First-principles data

With SevenNet-l3i5 (machine-learned potential), we obtain for BaAu2SiTe3Se (Cm) (with the lattice vectors of BaAg2SiTe3Se) (remark: without LO-TO splitting) an ω_max(Γ) of 359 1/cm.

With HSE, we obtain for SrPdF6 (Fm-3m) (biaxial ε∥ = +2%, (001) plane) (remark: without LO-TO splitting) an ω_max(Γ) of 620 1/cm.

With HSE06+D3, we obtain for AtCl3 (Cmc21) (+3.6% shear strain between [100] and [001]) (remark: doubtful: it relaxed to a cell whose proportions differ from the given one's by over 8%; without LO-TO splitting) an ω_max(Γ) of 334 1/cm.

With LDA, we obtain for MgZn4O5 (I-4) (remark: without LO-TO splitting) an ω_max(Γ) of 574 1/cm.

Calculations on SrCaLa4In2N2 (I4/mmm) with HSE (remark: without LO-TO splitting) yield an ω_max(Γ) of 378 1/cm.

With PET-MAD-S 1.6+D3(BJ) (machine-learned potential), we obtain for InGa2Al3Sb6 (P3m1) (biaxial ε∥ = -2%, (11-20) plane) (remark: without LO-TO splitting) an ω_max(Γ) of 338 1/cm.

Calculations on Li3Lu2ScPt3Sn3 (Imm2) (with the lattice vectors of Li3Lu2ScPt3Ge3) with PET-OMAD-S (machine-learned potential) (remark: without LO-TO splitting) yield an ω_max(Γ) of 404 1/cm.

With HSE, we obtain for Pd5ZnAs (P4/mmm) (remark: without LO-TO splitting) an ω_max(Γ) of 241 1/cm.